First-principles data

Crystal	Symmetry	Case	Method	Remark	Result	lab value
Nb3Cu2	I4/mmm	-	r2SCAN+rVV10, from the Fermi surface	-	average unscreened plasma frequency 4.99 eV	-
dibarium silicate (Ba2SiO4)	I4/mmm	-	r2SCAN0	-	formation energy per atom -2.94 eV per atom	Ba2SiO4 (orthorhombic, Pnma): formation enthalpy -2272.3 kJ/mol (298 K)
Nb3ZnC	Cmcm	-	r2SCAN	-	formation energy per atom -0.40 eV per atom	-
BiSn4Te3	I4/mmm	gap: HSE06, wavelength: 193, period: 100, width: 30, height: 150	Meep, on r2SCAN+rVV10	-	WGP ER (λ = 193 nm) 18.3 dB; WGP transmission T (λ = 193 nm) 28 %	-
KBaGa	P-3m1	(0001) surface	r2SCAN	-	surface energy 0.12 J/m²	-
Ga4SnSb2S	I-42m	temperature: 300, mass of: S, mass: 127.6	Boltzmann equation in r2SCAN+rVV10, with S's mass set to 127.6	-	Tr(κph)/3 at T = 300 K from the phonon Boltzmann equation at the r2SCAN level, with one atomic species assigned a different mass 11.20 W m-1 K-1; r2SCAN Boltzmann-transport lattice thermal conductivity κl along the best-conducting direction at 300 K after mass substitution on one element 11.79 W m-1 K-1; κ_lat along the lowest-conductivity axis (T = 300 K, BTE, r²SCAN, mass of one atomic species changed) 10.02 W m-1 K-1; ratio of maximum to minimum directional lattice thermal conductivity at 300 K from the Boltzmann transport equation with r2SCAN and an altered atomic mass for one element 1.18; orientationally averaged lattice thermal conductivity κl at 300 K with monoisotopic elements and mass substitution on one species (Peierls–Boltzmann equation, r2SCAN) 11.33 W m-1 K-1; mean fractional linewidth ⟨Γ/ω⟩ at T = 300 K from the phonon BTE (r2SCAN, one element assigned a different mass) 1.11 %	-
PdCu5Al2	Pbam	(041)-oriented surface	r2SCAN	-	work function 4.83 eV	-
Sc2NiGaSi5	Amm2	-	r2SCAN	-	bulk elastic modulus 103 GPa	-
YMoF6	R-3	-	r2SCAN+U	-	ρ 3.47 g/cm3; signed distance to the hull of all other phases (positive above) 53 meV atom⁻¹	-
Tl2PdF5	P4/mmm	-	r2SCAN	-	maximum local magnetic moment 0.41 μB; magnetization 0.00 T; energy gain of the FM state over the most stable alternative spin configuration -56 meV per magnetic atom	-
Cd4ZnSe5	R3m	-	HSE06+D3	-	calculated energy gap 1.63 eV	-
CuCo4GaSe8	F-43m	-	r2SCAN	-	bulk elastic modulus 97 GPa	-
Nd6C3F2	C2/m	-	r2SCAN	without scattering by electrons; metallic, and in good metals electrons carry most of the heat; the lattice part leaves out scattering by electrons, so may be too high	κ_lat along the a axis at 300 K from the phonon Boltzmann equation in r2SCAN 3.65 W m-1 K-1; κL along b at 300 K (r2SCAN, phonon BTE) 3.34 W m-1 K-1; c-axis lattice thermal conductivity at 300 K from the Boltzmann transport equation with r2SCAN 1.40 W m-1 K-1; average lattice thermal conductivity κL at 300 K without isotope scattering (Boltzmann transport equation, r2SCAN) 2.75 W m-1 K-1; phonon thermal conductivity κph in the direction where it is highest, from the Boltzmann equation with r2SCAN at 300 K 3.65 W m-1 K-1	-
Mg2GaPN4	Pmn21	-	Boltzmann equation in r2SCAN	-	fraction of the phonon thermal conductivity carried by interband tunneling at 300 K (r2SCAN BTE) 0.49 %; lattice thermal conductivity anisotropy κ_max/κ_min at 300 K (r2SCAN) 1.53; minimum over directions of the r2SCAN lattice thermal conductivity (LTC) at 300 K 33.05 W m-1 K-1; mean relative phonon linewidth at 300 K (r2SCAN) 0.6 %; r2SCAN BTE lattice thermal conductivity at 300 K, averaged over x, y and z 43.46 W m-1 K-1	-
SrLa2Te4	I-42d	-	r2SCAN's bands fitted to HSE06's (with spin-orbit coupling)	-	bandgap of the input band structure (HSE06 with SOC) 1.60 eV	-
AcHg2O	P4/nmm	(101)-oriented surface	r2SCAN	-	surface energy 0.60 J/m²	-